First-principles data

Calculations on a Ti-on-Hf substitution adjacent to an interstitial H atom in HfO₂ (Pca2₁) (charge -2, C1 symmetry, local vibrational mode: the 2nd highest of 3) with r2SCAN yield a fractional contribution of the defect's hydrogen atom to the kinetic energy of the mode of 0.97.

With r2SCAN, we obtain for a Ge-on-Ga substitution adjacent to a Mg-on-Ga substitution in α-GaN (charge 0, C1 symmetry, local vibrational mode: the 4th highest of 4, in a phonon gap) a fraction of the mode's kinetic energy on one N atom 2.07 Å from the defect Mg atom of 0.02 and an inclination to the c axis of the motion of the magnesium atom in the defect of 38 degrees.

Calculations on Mg on In's site next to P on In's site in zinc-blende InP (F-43m) (charge 0, C1 symmetry, local vibrational mode: the 8th highest of 12 found about its light atoms, in a phonon gap) with r2SCAN (remark: further local modes may be missing) yield a fraction of the mode's kinetic energy on one P atom 2.31 Å from the defect P atom of 0.03 and an angle between ⟨100⟩ and the displacement of the defect Mg atom of 19 degrees.